| Crystal | Symmetry | Theory | Remark | top zone-centre optical mode [cm^-1] |
|---|---|---|---|---|
| KCa4(BO3)3 | Amm2 | DFT-r2SCAN | without LO-TO splitting | 1333 |